{"formula": "ZrNiAg₂", "sg": "#63", "xc": "r²SCAN", "formation energy [eV/atom]": -0.21}
{"formula": "LaYNi₂Te₅", "sg": "#10", "xc": "r2SCAN+rVV10", "formation energy [eV/atom]": -0.90}
{"formula": "B2 VRu", "sg": "Pm-3m", "case": "no spin", "xc": "r²SCAN", "formation energy [eV/atom]": -0.28}
{"formula": "CaAl2HfO6", "sg": "P21/m", "xc": "r²SCAN", "formation energy [eV/atom]": -3.44}
{"formula": "BaCu₂(BO₃)₂", "sg": "#121", "xc": "r2SCAN+U", "formation energy [eV/atom]": -2.17}
{"formula": "Mg₃AgSb₃", "sg": "#11", "xc": "r2SCAN+rVV10", "formation energy [eV/atom]": -0.20}
{"formula": "MnAlSi2", "sg": "P42/mnm", "xc": "r²SCAN", "formation energy [eV/atom]": -0.08}
{"formula": "Cs₄Mg₂CoMn(CN)₁₂", "sg": "#123", "xc": "r²SCAN", "formation energy [eV/atom]": -0.37}
{"formula": "LuScVFe₃", "sg": "#186", "xc": "r²SCAN", "formation energy [eV/atom]": -0.09}
{"formula": "Cs₂Se₂O₇", "sg": "#1", "xc": "r²SCAN", "formation energy [eV/atom]": -1.21}
{"formula": "Fe₂Ir₃B", "sg": "#194", "xc": "r²SCAN", "formation energy [eV/atom]": -0.16}
{"formula": "NbRuWTe₆", "sg": "#31", "xc": "r2SCAN+rVV10", "formation energy [eV/atom]": -0.30}
{"formula": "CaAgVO4", "sg": "P-1", "case": "no spin", "xc": "r2SCAN+U", "formation energy [eV/atom]": -2.33}
{"formula": "Mg₄Co₅Ru₃", "sg": "#187", "xc": "r²SCAN", "formation energy [eV/atom]": 0.07}
{"formula": "MnFe2B", "sg": "Pnma", "xc": "GGA-PBEsol", "formation energy [eV/atom]": -0.23}
{"formula": "LaNiB", "sg": "Pnma", "xc": "r²SCAN", "formation energy [eV/atom]": -0.35}
{"formula": "Ba₃Sr₄Hf₆V₂Sb₂O₁₇", "sg": "#139", "xc": "r²SCAN", "formation energy [eV/atom]": -3.10}
{"formula": "La₂PtO₅", "sg": "#2", "xc": "r²SCAN", "formation energy [eV/atom]": -2.54}
{"formula": "MgGa₂TiO₆", "sg": "#2", "xc": "r²SCAN", "formation energy [eV/atom]": -2.64}
{"formula": "Fe2CoGa", "sg": "F-43m", "xc": "r²SCAN", "formation energy [eV/atom]": -0.12}
{"formula": "strontium monoxide (SrO)", "sg": "#194", "observed": "SrO (Fm-3m): formation enthalpy -592 kJ/mol (298 K)", "xc": "r²SCAN", "formation energy [eV/atom]": -2.89}
{"formula": "PtIrBr₇", "sg": "#65", "xc": "r2SCAN+rVV10", "formation energy [eV/atom]": -0.05}
{"formula": "TiNbNi2", "sg": "Pm", "case": "no spin", "xc": "r²SCAN", "formation energy [eV/atom]": -0.30}
{"formula": "NbPO5", "sg": "C2/c", "xc": "r²SCAN", "formation energy [eV/atom]": -2.50}